Computed values

formula	space group	system	theory	result
ZrTiSi₄	P1̄	(010) slab, slab thickness = 15.1 Å	rev-vdW-DF2	density of states within about 0.2 eV of the Fermi level 0.389 states/eV per atom
Ti₂VSi₆	C222	-	r2SCAN	density of states within about 0.2 eV of the Fermi level 0.321 states/eV per atom
α-iron(III) oxide	-	-	PBEsol	density of states within about 0.2 eV of the Fermi level 0.777 states/eV per atom; spin polarisation near the Fermi level -99.09 %
Sc3O	P6322	(11-20) surface, 13.9 Å film	HSE06	density of states within about 0.2 eV of the Fermi level 0.715 states/eV per atom
Sc₅As₄Se	I4/m	(110) slab, slab thickness = 18.1 Å	r²SCAN+D3(BJ)-ATM	density of states within about 0.2 eV of the Fermi level 0.235 states/eV per atom
Sc₃Te₂Se₂	C2/m	(110) slab, slab thickness = 11.1 Å	r2SCAN	density of states within about 0.2 eV of the Fermi level 0.304 states/eV per atom
WOF3	Cmcm	sheet, 2 layers	rVV10	density of states within about 0.2 eV of the Fermi level 0.865 states/eV per atom
Fe₂CoPt₃	P2/m	(110) slab, slab thickness = 9.2 Å	PBEsol	density of states within about 0.2 eV of the Fermi level 1.012 states/eV per atom; spin polarisation near the Fermi level -55.33 %; largest spin moment on one atom 3.117 μB